WC run on ordered MoSe0.5S1.5, atomically thin sheet (remark: doubtful) finished: EA = 4.27 eV